Compound & Space group & Method & Result \\
\hline
Fe$_2$Pd$_5$Pt$_4$ & P2/m, #10 & r2SCAN & nearest-neighbour bond length d(Fe–Pd) 2.56 Å; nearest-neighbour bond length d(Fe–Pt) 2.59 Å; minimum Pd–Pd interatomic distance 2.72 Å \\
Fr$_2$C$_2$O$_4$·H$_2$O & C2/c, #15 & r2SCAN & nearest-neighbour bond length d(H–O) 0.98 Å; nearest-neighbour bond length d(C–O) 1.25 Å; nearest-neighbour bond length d(Fr–O) 3.18 Å \\
Mg4AgSn & C2/c & r2SCAN & nearest-neighbour bond length d(Mg–Ag) 2.76 Å; nearest-neighbour bond length d(Mg–Sn) 2.94 Å \\
CoHfIrZr & F$\bar{4}$3m, #216 & r2SCAN & nearest-neighbour bond length d(Hf–Co) 2.81 Å; nearest-neighbour bond length d(Hf–Ir) 2.81 Å; nearest-neighbour bond length d(Zr–Co) 2.81 Å \\
MgVF5 & P21/c & r²SCAN+U & nearest-neighbour bond length d(V–F) 1.87 Å; nearest-neighbour bond length d(Mg–F) 1.93 Å \\
C$_4$H$_6$MnN$_6$O$_3$ & P2$_1$/c, #14 & r²SCAN+rVV10 & nearest-neighbour bond length d(O–H) 0.97 Å; nearest-neighbour bond length d(C–N) 1.17 Å; nearest-neighbour bond length d(Mn–N) 2.13 Å \\
ScP5 & P21/m & r2SCAN & minimum P–P interatomic distance 2.17 Å; nearest-neighbour bond length d(Sc–P) 2.78 Å \\
Co2AuTe4 & Fd-3m & r2SCAN & nearest-neighbour bond length d(Co–Te) 2.56 Å; nearest-neighbour bond length d(Au–Te) 2.67 Å \\
Fr6PoO6 & R-3 & r²SCAN+rVV10 & nearest-neighbour bond length d(Po–O) 2.09 Å; nearest-neighbour bond length d(Fr–O) 2.87 Å \\
BCsK$_2$Se$_3$ & Pmmn, #59 & r²SCAN+rVV10 & nearest-neighbour bond length d(B–Se) 1.95 Å; nearest-neighbour bond length d(K–Se) 3.17 Å; nearest-neighbour bond length d(Cs–Se) 3.74 Å \\
MgRhZr$_4$ & P4/mmm, #123 & r2SCAN & nearest-neighbour bond length d(Zr–Rh) 2.85 Å; minimum Zr–Zr interatomic distance 3.12 Å; nearest-neighbour bond length d(Mg–Zr) 3.19 Å \\
Br$_8$Rb$_6$Sr & R$\bar{3}$, #148 & r²SCAN+rVV10 & nearest-neighbour bond length d(Sr–Br) 3.03 Å; nearest-neighbour bond length d(Rb–Br) 3.41 Å \\